O dangling bond (backed by one Hf) with F in place of the O near the interface of amorphous HfO2 on monolayer WS2, within non-crystalline HfO2, 2.0 Å from interface no. 1 / HISS (remark: one site in one model; not checked against measurements) / passivation reaction energy (negative if exothermic) exchanging atoms with F2 molecules and O2 molecules (Fermi level at mid-gap of monolayer WS2) -3.39 eV
O dangling bond (backed by one Al) with F in place of the O near the interface of amorphous Al2O3 on monolayer MoS2, within non-crystalline Al2O3, 0.3 Å from interface no. 2 / r2SCAN+rVV10 (remark: one site in one model; includes a wider rearrangement of the stack; not checked against measurements) / passivation reaction energy (negative if exothermic) exchanging atoms with F2 molecules and O2 molecules (Fermi level at mid-gap of monolayer MoS2) -2.95 eV